First-principles data

m-zirconium oxide, Cl_O–Ta_Zr, charge +1, spin 1/2, on the O site with 3 Zr at a mean 2.09 Å, about C1 symmetry, nucleus: Zr with 7 O at 2.04 to 2.25 Å, 3.34 Å from the atom with the most spin; r2SCAN on HSE06 geometries (remark: not checked against measurements); quadrupole coupling eQVzz/h of ⁹¹Zr: -27.1 MHz
HfZrO4 (Pc), Al on Hf's site next to N on O's site, polar orthorhombic phase, Hf and Zr in alternate (001) planes, charge -1, spin 1/2, on the O site with 2 Hf and 1 Zr at a mean 2.11 Å, about C1 symmetry, nucleus: Zr with 6 O at 2.01 to 2.34 Å and 1 N at 2.25 Å, 2.25 Å from the atom with the most spin; r2SCAN on HSE06 geometries (remark: this charge is never the stable one); quadrupole coupling eQVzz/h of ⁹¹Zr: 26.0 MHz; net spin on the atom (in its Voronoi cell): -0.006 electrons